Q: What does HSEsol give for FrRbAg2Te2 [C2/m]?
A: The calculated band gap is 1.19 eV.

Q: What does PET-OMat-S (machine-learned potential) give for Co2AgAl3 [P4/mmm]?
A: The volume is 13.3 Å³/atom.